Calculated properties

## product complex of the gas-phase ligand exchange Ti(N(CH3)2)2Cl2 + Zn(C2H5)2 → Ti(N(CH3)2)2(C2H5)Cl + Zn(C2H5)Cl, S = 0
ωB97X-D3(BJ) results
MBO(N–Zn) for the longer additional inter-reactant bond: 0.24
sum of Hirshfeld charges on the atoms of the first reactant: -0.11 e